dysprosium sesquioxide (Dy₂O₃) (Ia-3, #206), N interstitial defect | DD-RSH-CAM (remark: a lower state may be missing; the host's gap may be too wide; this method missed its lab check; 4f levels left out) | transition level above valence band (+3/+2) 1.51 eV | transition level below conduction band (+3/+2) 5.22 eV | transition level above valence band (+2/0) 2.98 eV | transition level below conduction band (+2/0) 3.76 eV | transition level above valence band (0/-1) 4.04 eV | transition level below conduction band (0/-1) 2.70 eV
In3AlAs4 (P-43m), O on As's site, an ordered alloy | G0W0 from r2SCAN + r2SCAN+rVV10 relaxation energies (remark: spin-orbit coupling matters here, and is left out; not converged with the cell's size; not checked against measurements) | transition level above valence band (+1/-1) 0.82 eV
rhombohedral YOF (R-3m), interstitial Cu | G0W0 from r2SCAN + r2SCAN relaxation energies (remark: a lower state may be missing; less sure for a partly filled d or f shell; the host's gap may be too narrow; not converged with the cell's size; not checked against measurements) | transition level above valence band (+2/+1) 2.17 eV
wurtzite aluminium nitride, substitutional Ge impurity at the Al site complexed with a N-site vacancy, minimum-energy configuration at every charge state | DD-r2SCAN (remark: its two charges lie on unlike sites or axes; not checked against measurements) | transition level above valence band (+1/0) 4.07 eV | pressure coefficient of the transition level's height above the valence band (+1/0) 4 meV/GPa | pressure coefficient of the transition level's depth below the conduction band (+1/0) 40 meV/GPa
baddeleyite (zirconium(IV) oxide), substitutional Ge impurity at the Zr site complexed with the O self-interstitial, minimum-energy configuration at every charge state | DFT-HSE06 (remark: not checked against measurements) | transition level above valence band (0/-2) 2.51 eV | pressure coefficient of the transition level's height above the valence band (0/-2) -26 meV/GPa | pressure coefficient of the transition level's depth below the conduction band (0/-2) 22 meV/GPa
monoclinic hafnium(IV) oxide (P2₁/c, #14), substitutional Mo impurity at the Hf site, spin magnetic moments of 2 and 3 μB in charge states 0 and -1, respectively | DFT-HSE06 | transition level above valence band (0/-1) 3.98 eV | transition level below conduction band (0/-1) 1.74 eV
zincblende gallium monoarsenide (F-43m, #216), substitutional C impurity at the Ga site | DD-RSH-CAM (remark: spin-orbit coupling matters here, and is left out; this method missed its lab check) | transition level above valence band (+1/0) 1.02 eV | transition level below conduction band (+1/0) 0.55 eV | transition level above valence band (0/-1) 1.33 eV | transition level below conduction band (0/-1) 0.25 eV [measured: GaAs (F-43m): defect level below the conduction band 5.913 meV (for C, donor, Ga site), defect level below the conduction band 0.006 eV (for C, simple donor), defect level above the valence band 0.026 eV (for C, shallow acceptor); GaAs (cubic, F-43m): defect level above the valence band 26 meV (for C, 298 K, acceptor)]
YAl₃N₄ (Cm, #8), Mg interstitial defect, chemically ordered alloy | r2SCAN with HSE06 band edges (remark: a lower state may be missing; the host's gap may be too narrow) | transition level above valence band (+2/0) 3.12 eV | transition level below conduction band (+2/0) 0.59 eV
free-standing 2H-WS₂ monolayer with Si at the S site | rev-vdW-DF2 (remark: such values missed their lab check) | transition level above valence band (+1/0) -0.24 eV | transition level below conduction band (+1/0) 2.11 eV | transition level relative to the vacuum level (+1/0) -6.17 eV | transition level above valence band (0/-1) 0.71 eV | transition level below conduction band (0/-1) 1.16 eV | transition level relative to the vacuum level (0/-1) -5.22 eV
α-gallium sesquioxide (R-3c, #167), substitutional P impurity at the O site | G0W0 from r2SCAN + r2SCAN relaxation energies (remark: the host's gap may be too narrow; not converged with the cell's size; not checked against measurements) | transition level above valence band (+3/+1) 3.12 eV | transition level above valence band (+1/-1) 3.59 eV
c-elemental silicon, substitutional Te dopant, spin magnetic moments of 0 and 1 μB in charge states +2 and +1, respectively | DFT-r2SCAN (remark: this method missed its lab check) | transition level above valence band (+2/+1) 0.39 eV | transition level below conduction band (+2/+1) 0.38 eV [measured: Si (Fd-3m): defect level above the valence band 0.73 eV (for Te, double donor, Te+/Te2+ (A-center), optical threshold, approximate, photo-ESR), defect level below the conduction band 0.202 eV (single crystal, for Te, double donor, shallow B-center (Te0), thermal activation energy, Hall effect)]
4H-SiC (P63mc), Mn on Si's site, in its lowest form at each charge | DD-r2SCAN (remark: not checked against measurements) | transition level above valence band (+1/0) 1.20 eV | pressure coefficient of the transition level's height above the valence band (+1/0) 12 meV/GPa | pressure coefficient of the transition level's depth below the conduction band (+1/0) -9 meV/GPa
anatase (titanium(IV) oxide), Pt interstitial defect | DD-RSH-CAM (remark: a lower state may be missing; spin-orbit coupling matters here, and is left out; less sure for a partly filled d or f shell; this method missed its lab check) | transition level above valence band (+4/+2) 2.37 eV | transition level below conduction band (+4/+2) 2.29 eV
4% biaxially tensile-strained free-standing ML 2H-MoS₂ containing one Mo_S defect | dielectric-dependent range-separated hybrid r2SCAN (remark: such values missed their lab check) | transition level above valence band (+1/0) 0.21 eV | transition level below conduction band (+1/0) 1.55 eV | transition level relative to the vacuum level (+1/0) -6.16 eV | transition level above valence band (0/-1) 1.33 eV | transition level below conduction band (0/-1) 0.43 eV | transition level relative to the vacuum level (0/-1) -5.03 eV
ordered Hf₀.₅Zr₀.₅O₂ (P-1, #2), P interstitial defect, chemically ordered alloy | r2SCAN with HSE06 band edges (remark: a lower state may be missing; the host's gap may be too narrow) | transition level above valence band (+3/+1) 3.46 eV | transition level below conduction band (+3/+1) 1.92 eV | transition level above valence band (+1/-1) 4.03 eV | transition level below conduction band (+1/-1) 1.35 eV | transition level above valence band (-1/-3) 4.38 eV | transition level below conduction band (-1/-3) 1.00 eV
wurtzite GaN (P63mc), K on Ga's site, net spin 2 μB at charge 0 and 1 μB at charge -1 | DD-r2SCAN (remark: the spin is unsure) | transition level above valence band (0/-1) 1.47 eV | transition level below conduction band (0/-1) 2.22 eV